Calculated properties

Calculations on Tl2O [R-3m] (-0.75% uniaxial strain along [11-20]) with rev-vdW-DF2 yield a hole conductivity effective mass (directional harmonic mean) of 0.184 m₀, a strain-induced change in total energy of 0.211 meV per atom and a uniaxial stress (+ tensile, − compressive) of -0.305 GPa. With optB88-vdW, we obtain for wurtzite ZnSe [P63mc] (-1.5% uniaxial strain along [1-100]) a calculated min. direct gap of 1.046 eV. When unstrained ZnSe (wurtzite, P63mc) is measured, the band gap is 2.8 eV (300 K, direct). With r2SCAN, we obtain for TiZr₄C₄ [I4/m] a DOS within ~0.2 eV of EF of 0.284 states/eV per atom. With TM, we obtain for Cu₅Ag₄Co₃ [P3m1] (remark: doubtful: it includes the strain energy of another functional's geometry) a heat of formation of 0.19 eV per atom. Calculations on MnCa₂O₃ [Immm] with PBEsol yield an atomic volume of 12.5 Å³ per atom. Calculations on LiGe₂P₃ [Cc] with optPBE-vdW yield a hole conductivity effective mass (directional harmonic mean) of 0.256 m₀. Calculations on H₃PO₄ [Cm] with HSE06+D3 yield a minimum distance from H to its nearest neighbors of 0.972 angstrom and a distance from hydrogen to the furthest atom in its first coordination sphere of 0.988 angstrom. With HSE06, we obtain for SnZn₂GeN₄ [Pmn2₁] a distance from zinc to the furthest atom in its first coordination sphere of 2.060 angstrom. Calculations on Ag2In2SnSb [R3m] with MACE-MPA-0 (machine-learned potential) yield a heat of formation of 0.00 eV per atom. Calculations on Ni₂PtCoSi₄ [Pm] (-1% strain applied along the [100] axis) with GFN1-xTB (tight binding) (remark: doubtful: it relaxed to a cell whose proportions differ from the given one's by over 8%) yield a strain-induced change in total energy of 0.518 meV per atom and a uniaxial stress (+ tensile, − compressive) of -1.203 GPa. Calculations on Sn₂AuNi₃ [P3m1] with MACE-MPA-0 (machine-learned potential) yield an atomic volume of 17.0 Å³ per atom. Calculations on VTaGe [I4/mmm] with r2SCAN (remark: doubtful: the cell is unstable against strain in DFT) yield a C44 of 33.84 GPa and a Voigt-Reuss-Hill Poisson ratio ν_VRH of 0.402.